Calculated properties

Calculations on a Mg atom (in HMgO; bonded to O, and to 3 O of the surface) of the adsorbed product of the step O-Mg(C5H5)* + H2O → O-Mg(OH)* + CpH (earlier: MgCp2 binds at O-H and loses Cp as CpH) on hydroxylated MgO(111), with 13.1 bridging OH per nm² (coverage 1.09 per nm²) with r2SCAN ΔSCF on r2SCAN+rVV10 geometries (remark: its lab check passed, but had no case like this; the product may have lower forms) yield a ΔE_B(Mg 2p3/2) relative to the substrate line of 0.86 eV, an initial-state contribution to the Mg 2p3/2 core-level shift relative to the substrate peak of 0.39 eV and a Mg 2p3/2 XPS shift due to final-state effects, measured from the substrate's own peak of 0.47 eV.